DFT results

monoclinic PtTeSe (space group C2/m, no. 12) was studied in r2SCAN+rVV10, where its formation energy equals -0.42 eV per atom.
aluminum-doped 4H-SiC with a doping concentration of 10^17.6 cm⁻³, annealed at 1200 °C after growth at 1400 °C, an anion share of 1 and a hydrogen pressure of 10^−1 bar was studied in HSE06 defect energies in mass action (remark: hydrogen from H2 or its compound with the anion, whichever gives it the lower chemical potential; an upper limit), where its log10 of the compensating charge per cm³ equals 12.
Within GGA-PBE, the (11-20) facet of AlB2-type YB2 is found to have a surface energy of 1.99 J/m².
The (10-12) facet of trigonal Pb2Ag2LuLa (space group P3m1, no. 156) was studied in r²SCAN (remark: on the Ag side of (10−12), nearest to Ag and Lu), where its energy of CH4's fragments side by side in r2SCAN equals -0.16 eV.
The (11-1) facet of triclinic ordered Hf0.5Zr0.5O2 (space group P-1, no. 2) was studied in r²SCAN, where its ionization energy equals 6.79 eV.
The (010) surface of LuB (space group Cmcm) was studied in GGA-PBE, where its work function equals 3.44 eV.
Within r²SCAN, triclinic AlGaSiO5 (space group P-1, no. 2) is found to have a formation energy of -2.80 eV per atom.
The (111) facet of cubic antiperovskite Ni3MgC was studied in r²SCAN, where its surface energy equals 1.97 J/m².